orthorhombic WNb14Ge (Cmmm) by DFT-r2SCAN → 4p-projected electron count per Ge site in the occupied bands 2.9, centre of gravity of the occupied Ge 4p states with respect to the Fermi energy -3.46 eV
tetragonal CuK5PoO2 (P4/mmm) by r2SCAN+rVV10 → 2p-projected electron count per O site in the occupied bands 5.3, barycentre of the filled part of the O 2p band referenced to the valence band edge Ev -2.17 eV
monoclinic AgGdEuTe3 (P2_1/m) by r2SCAN+rVV10 → 4f-projected electron count per Gd site in the occupied bands 7.1, centre of gravity of the occupied Gd 4f states with respect to the Fermi energy -6.13 eV, 5s-projected electron count per Te site in the occupied bands 1.7, centre of gravity of the occupied Te 5s states with respect to the Fermi energy -11.54 eV, 5p-projected electron count per Te site in the occupied bands 4.6, centre of gravity of the occupied Te 5p states with respect to the Fermi energy -3.01 eV
triclinic C11H10AuCl4N (P-1) by r2SCAN+rVV10 → 2p-projected electron count per N site in the occupied bands 3.4, barycentre of the filled part of the N 2p band referenced to the valence band edge Ev -7.26 eV, 1s-projected electron count per H site in the occupied bands 0.7, barycentre of the filled part of the H 1s band referenced to the valence band edge Ev -6.00 eV, 5d-projected electron count per Au site in the occupied bands 9.0, barycentre of the filled part of the Au 5d band referenced to the valence band edge Ev -4.20 eV
(NH4)2CrCl5·H2O (Pnma) by r2SCAN+U+rVV10 → 2p-projected electron count per N site in the occupied bands 4.2, barycentre of the filled part of the N 2p band referenced to the valence band edge Ev -7.41 eV, 1s-projected electron count per H site in the occupied bands 0.4, barycentre of the filled part of the H 1s band referenced to the valence band edge Ev -7.45 eV, 3d-projected electron count per Cr site in the occupied bands 4.2, barycentre of the filled part of the Cr 3d band referenced to the valence band edge Ev -1.88 eV
triclinic C14H11ClN4O2S (P-1) by r2SCAN+rVV10 → 2p-projected electron count per N site in the occupied bands 3.6, barycentre of the filled part of the N 2p band referenced to the valence band edge Ev -4.93 eV, 3p-projected electron count per S site in the occupied bands 1.5, barycentre of the filled part of the S 3p band referenced to the valence band edge Ev -7.98 eV, 3p-projected electron count per Cl site in the occupied bands 5.0, barycentre of the filled part of the Cl 3p band referenced to the valence band edge Ev -3.49 eV
Zr3CTe (Cmcm) by DFT-r2SCAN → 5p-projected electron count per Te site in the occupied bands 4.2, centre of gravity of the occupied Te 5p states with respect to the Fermi energy -5.08 eV
tetragonal Ga4Pt3La (P4/mmm) by DFT-r2SCAN → 4s-projected electron count per Ga site in the occupied bands 1.1, centre of gravity of the occupied Ga 4s states with respect to the Fermi energy -6.87 eV, 4p-projected electron count per Ga site in the occupied bands 2.0, centre of gravity of the occupied Ga 4p states with respect to the Fermi energy -3.84 eV
LaCr4N4 (I4/m) by DFT-r2SCAN → 2p-projected electron count per N site in the occupied bands 4.1, centre of gravity of the occupied N 2p states with respect to the Fermi energy -4.79 eV
tetragonal Ga5CuSc (P4/mmm) by DFT-r2SCAN → 3d-projected electron count per Sc site in the occupied bands 2.1, centre of gravity of the occupied Sc 3d states with respect to the Fermi energy -2.56 eV, 3d-projected electron count per Cu site in the occupied bands 9.6, centre of gravity of the occupied Cu 3d states with respect to the Fermi energy -4.33 eV, 4s-projected electron count per Ga site in the occupied bands 1.1, centre of gravity of the occupied Ga 4s states with respect to the Fermi energy -6.67 eV
LaAgIn6 (Cmmm) by DFT-r2SCAN → 5s-projected electron count per In site in the occupied bands 1.2, centre of gravity of the occupied In 5s states with respect to the Fermi energy -5.05 eV, 5p-projected electron count per In site in the occupied bands 1.8, centre of gravity of the occupied In 5p states with respect to the Fermi energy -2.98 eV
GaBi2 (P6/mmm) by r2SCAN+rVV10 → 4s-projected electron count per Ga site in the occupied bands 1.8, centre of gravity of the occupied Ga 4s states with respect to the Fermi energy -5.11 eV, 4p-projected electron count per Ga site in the occupied bands 1.5, 6s-projected electron count per Bi site in the occupied bands 1.9, centre of gravity of the occupied Bi 6s states with respect to the Fermi energy -10.89 eV, 6p-projected electron count per Bi site in the occupied bands 3.0
triclinic PbPF6Br (P1) by DFT-r2SCAN → 4p-projected electron count per Br site in the occupied bands 5.4, barycentre of the filled part of the Br 4p band referenced to the valence band edge Ev -0.86 eV, 2p-projected electron count per F site in the occupied bands 5.5, barycentre of the filled part of the F 2p band referenced to the valence band edge Ev -4.27 eV
orthorhombic Bi3Pd5Ba2 (Ibam) by r2SCAN+rVV10 → 5p-projected electron count per Ba site in the occupied bands 6.0, centre of gravity of the occupied Ba 5p states with respect to the Fermi energy -13.57 eV, 4d-projected electron count per Pd site in the occupied bands 9.5, centre of gravity of the occupied Pd 4d states with respect to the Fermi energy -2.70 eV, 6s-projected electron count per Bi site in the occupied bands 1.7, centre of gravity of the occupied Bi 6s states with respect to the Fermi energy -11.27 eV
monoclinic Sn3Ti4Sc2C3 (C2/c) by DFT-r2SCAN → 2p-projected electron count per C site in the occupied bands 3.4, centre of gravity of the occupied C 2p states with respect to the Fermi energy -3.21 eV
C14H13CuN3OS (P-1) by r2SCAN+rVV10 → 2p-projected electron count per N site in the occupied bands 3.8, barycentre of the filled part of the N 2p band referenced to the valence band edge Ev -5.27 eV, 1s-projected electron count per H site in the occupied bands 0.7, barycentre of the filled part of the H 1s band referenced to the valence band edge Ev -6.37 eV, 3d-projected electron count per Cu site in the occupied bands 9.3, barycentre of the filled part of the Cu 3d band referenced to the valence band edge Ev -2.63 eV
C12H12CuN4O4 (C2/c) by r2SCAN+rVV10 → 3d-projected electron count per Cu site in the occupied bands 9.3, barycentre of the filled part of the Cu 3d band referenced to the valence band edge Ev -2.22 eV, 2p-projected electron count per C site in the occupied bands 2.6, barycentre of the filled part of the C 2p band referenced to the valence band edge Ev -5.76 eV, 2p-projected electron count per O site in the occupied bands 4.7, barycentre of the filled part of the O 2p band referenced to the valence band edge Ev -4.27 eV
tetragonal Pt6RhZr (P4/mmm) by DFT-r2SCAN → 4d-projected electron count per Zr site in the occupied bands 2.9, centre of gravity of the occupied Zr 4d states with respect to the Fermi energy -3.76 eV, 4d-projected electron count per Rh site in the occupied bands 8.2, centre of gravity of the occupied Rh 4d states with respect to the Fermi energy -2.37 eV, 5d-projected electron count per Pt site in the occupied bands 8.9, centre of gravity of the occupied Pt 5d states with respect to the Fermi energy -3.55 eV
monoclinic Zn2ScO6P (C2/c) by DFT-r2SCAN → 3d-projected electron count per Zn site in the occupied bands 9.9, barycentre of the filled part of the Zn 3d band referenced to the valence band edge Ev -4.23 eV, 3d-projected electron count per Sc site in the occupied bands 1.1, barycentre of the filled part of the Sc 3d band referenced to the valence band edge Ev -3.33 eV, 3p-projected electron count per P site in the occupied bands 1.0, barycentre of the filled part of the P 3p band referenced to the valence band edge Ev -5.81 eV
C14H18N2OS (P-1) by r2SCAN+rVV10 → 2p-projected electron count per C site in the occupied bands 2.8, barycentre of the filled part of the C 2p band referenced to the valence band edge Ev -5.23 eV, 1s-projected electron count per H site in the occupied bands 0.7, barycentre of the filled part of the H 1s band referenced to the valence band edge Ev -5.56 eV, 2p-projected electron count per O site in the occupied bands 4.1, barycentre of the filled part of the O 2p band referenced to the valence band edge Ev -4.85 eV
Mg2CoRh5B2 (P4/mbm) by DFT-r2SCAN → 3d-projected electron count per Co site in the occupied bands 7.5, centre of gravity of the occupied Co 3d states with respect to the Fermi energy -3.30 eV, 4d-projected electron count per Rh site in the occupied bands 8.4, centre of gravity of the occupied Rh 4d states with respect to the Fermi energy -2.90 eV, 2p-projected electron count per B site in the occupied bands 2.5, centre of gravity of the occupied B 2p states with respect to the Fermi energy -4.65 eV
YAg7Al5 (Imm2) by DFT-r2SCAN → 4d-projected electron count per Y site in the occupied bands 2.2, centre of gravity of the occupied Y 4d states with respect to the Fermi energy -2.23 eV, 4d-projected electron count per Ag site in the occupied bands 9.8, centre of gravity of the occupied Ag 4d states with respect to the Fermi energy -5.53 eV, 3p-projected electron count per Al site in the occupied bands 2.6, centre of gravity of the occupied Al 3p states with respect to the Fermi energy -3.78 eV
monoclinic ReCdO4Br (C2/m) by DFT-r2SCAN → 4d-projected electron count per Cd site in the occupied bands 10, barycentre of the filled part of the Cd 4d band referenced to the valence band edge Ev -7.02 eV, 5d-projected electron count per Re site in the occupied bands 3.8, barycentre of the filled part of the Re 5d band referenced to the valence band edge Ev -5.69 eV, 2p-projected electron count per O site in the occupied bands 4.8, barycentre of the filled part of the O 2p band referenced to the valence band edge Ev -3.61 eV
tetragonal Pd9MgSb2 (P4/mmm) by DFT-r2SCAN → 4d-projected electron count per Pd site in the occupied bands 9.4, centre of gravity of the occupied Pd 4d states with respect to the Fermi energy -2.74 eV, 5s-projected electron count per Sb site in the occupied bands 1.6, centre of gravity of the occupied Sb 5s states with respect to the Fermi energy -9.80 eV, 5p-projected electron count per Sb site in the occupied bands 3.0, centre of gravity of the occupied Sb 5p states with respect to the Fermi energy -4.93 eV